Calculated properties

- Nb2Ni2GeSi in #26, (010) facet, slab thickness = 21.3 Å: r2SCAN+rVV10 density of states within about 0.2 eV of the Fermi level 0.697 states/eV per atom
- V3Cr2 in I4/mmm, (001) surface, 14.5 Å film: HSE density of states within about 0.2 eV of the Fermi level 0.736 states/eV per atom
- Sc2AsSe, (11-20) film, parent-cubic {110} orientation, thickness of about 10 Å, with replacement of the outermost scandium by lutetium: r²SCAN density of states within about 0.2 eV of the Fermi level 0.465 states/eV per atom
- LaAuGaAl2, (100) film, film thickness ca. 9 Å, Miller indices {100} in the underlying tetragonal lattice, In substitution at the outermost Al positions: BEEF-vdW density of states within about 0.2 eV of the Fermi level 0.609 states/eV per atom
- Cu2AlTeSe2 in #36, (100) facet, slab thickness = 17.7 Å: HSE density of states within about 0.2 eV of the Fermi level 0.460 states/eV per atom
- Bi2AsS in #166: r2SCAN+SOC density of states within about 0.2 eV of the Fermi level 0.412 states/eV per atom, mean Fermi velocity 7.958 10⁵ m/s
- PdNi2Ge2 in Pm, (010) surface, 5.5 Å film: GGA-PBEsol density of states within about 0.2 eV of the Fermi level 0.655 states/eV per atom
- TiNb2Mo3 in #35, (010) facet, slab thickness = 4.5 Å: LDA density of states within about 0.2 eV of the Fermi level 1.304 states/eV per atom
- Mg3La3Pt2Pd in #189: LDA density of states within about 0.2 eV of the Fermi level 0.746 states/eV per atom
- Zr2TaSe6 in #12, sheet, 1-layer: r²SCAN density of states within about 0.2 eV of the Fermi level 0.335 states/eV per atom
- PdZrWSe6 in #8, sheet, 2L: HSE06+D3(BJ) density of states within about 0.2 eV of the Fermi level 0.168 states/eV per atom
- CuGePSe in #160: HSE density of states within about 0.2 eV of the Fermi level 0.035 states/eV per atom
- LaC8 in #191: GGA-PBEsol density of states within about 0.2 eV of the Fermi level 0.191 states/eV per atom, shear modulus (Hill average) 103.1 GPa, Young's modulus (Hill average) 260.6 GPa, elastic constant C11 705.2 GPa, elastic constant C12 114.0 GPa, elastic constant C13 31.75 GPa
- LaIn3Bi2 in #15, (001) facet, slab thickness = 18.4 Å: r2SCAN+SOC density of states within about 0.2 eV of the Fermi level 0.414 states/eV per atom
- BaCu2Si in #194: LDA density of states within about 0.2 eV of the Fermi level 0.380 states/eV per atom
- NbWSSe3 in Pmn21, sheet, 4 layers: HSE06+D3(BJ) density of states within about 0.2 eV of the Fermi level 0.315 states/eV per atom
- Ni2TlSe2 in #139, (101) facet, slab thickness = 3.7 Å: GGA-PBEsol density of states within about 0.2 eV of the Fermi level 0.782 states/eV per atom
- MgLa2Co2 in #71, (010) facet, slab thickness = 8.6 Å: r2SCAN+rVV10 density of states within about 0.2 eV of the Fermi level 1.107 states/eV per atom
- Co2Sn3 in #194, (0001) facet, slab thickness = 6.3 Å: HISS (remark: doubtful) density of states within about 0.2 eV of the Fermi level 0.287 states/eV per atom
- La2Pt3PdSn2 in #156: rMS-RPBEl density of states within about 0.2 eV of the Fermi level 0.540 states/eV per atom
- Ca2Pd2Bi, (100) film, around 8 Å in thickness, indices relative to the ordered structure's axes, outermost Ca exchanged for Mg: r²SCAN (remark: doubtful) density of states within about 0.2 eV of the Fermi level 0.327 states/eV per atom
- HfPd4In3 in #139, (100) facet, slab thickness = 9.3 Å: HSE density of states within about 0.2 eV of the Fermi level 0.367 states/eV per atom
- Hf2C in #166: LDA density of states within about 0.2 eV of the Fermi level 0.569 states/eV per atom, mean Fermi velocity 3.853 10⁵ m/s
- Ti4Nb4Ir in #139: r2SCAN+SOC density of states within about 0.2 eV of the Fermi level 1.358 states/eV per atom